Simulation summary

Within HSE06-D3(BJ)//r2SCAN+rVV10 with a CCSD(T) cluster correction, the etch step (*O)2SiF2 + HF(g) + H2O(g) → (*O)SiF3 + *OH + H2O(g) (HF breaking the Si-O back bond, with H2O as the proton's relay; once the site has reacted with 1 HF) on α-cristobalite SiO2(101) with 4.9 NH2 per nm² (1.63 nm² cell) (remark: not checked against measurements; the surface is metastable, as it has a lower form) is found to have a co-adsorption energy of both molecules before reaction (negative if bound) of -1.16 eV, a reaction energy (from the separated reactants to the separated products) of -0.14 eV and a reaction energy (from the separated reactants to the adsorbed products, before desorption) of -0.73 eV.
The etch step (*N)2(*NH)Si(NH2) + HF(g) + NH3(g) → (*N)(*NH)SiF(NH2) + *NH + NH3(g) (HF breaking the Si-N back bond (to *N), with NH3 as the proton's relay) on amorphous Si3N4 with 4.3 NH2 and 4.3 NH per nm² (at the Si that starts bonded to N at 1.71, N at 1.71, N at 1.81 and N at 1.85 Å, whose 1.81 Å bond breaks, 1.16 nm² cell) was studied in rev-vdW-DF2//r2SCAN+rVV10 (remark: not checked against measurements; a proton is already shared or passed in the adsorbed state; one patch of a glass that a learned potential made; one site of one small amorphous model; the surface is metastable, as it has a lower form), where its co-adsorption energy of both molecules before reaction (negative if bound) equals -1.61 eV.